Ba2GeS5 [Cm]; r²SCAN+rVV10 (remark: without LO-TO splitting); highest zone-center phonon frequency 494 cm⁻¹
ZrGeTeSe3 [#36], p-type conduction; r²SCAN+SOC (remark: The undoped crystal's own electrons and holes change the coefficient by 10 μV/K or more up to 10¹⁸ per cm³ at 600 K and up to 10¹⁹ at 900 K, and the second set's often at heavier doping and lower temperature too. Those values hang on the gap, and on giving electrons and holes the same relaxation time. r2SCAN usually makes a gap too narrow. HSE06 gives these bands a gap of 0.86 eV); Seebeck coefficient at 600 K (doping 1e+18 per cm³) 445 μV/K; Seebeck coefficient at 600 K (doping 1e+19 per cm³) 317 μV/K; Seebeck coefficient at 600 K (doping 1e+20 per cm³) 142 μV/K; Seebeck coefficient at 600 K (doping 1e+21 per cm³) 37 μV/K
BiIrAs [#14]; HSE06+SOC; undoped conductivity over relaxation time (best conducting, 300 K) 0.0048 ×10¹⁸ per Ω m s; undoped conductivity over relaxation time (best conducting, 600 K) 0.34 ×10¹⁸ per Ω m s; undoped conductivity over relaxation time (best conducting, 900 K) 1.8 ×10¹⁸ per Ω m s; undoped conductivity over relaxation time (second, 300 K) 0.0033 ×10¹⁸ per Ω m s; undoped conductivity over relaxation time (second, 600 K) 0.28 ×10¹⁸ per Ω m s; undoped conductivity over relaxation time (second, 900 K) 1.6 ×10¹⁸ per Ω m s
CuAu-ordered GaAlAs2 [P-4m2], at 300 K; r²SCAN; median free path (heat carriers) 240 nm; median speed (heat carriers) 2.7 km/s; median lifetime (heat carriers) 77 ps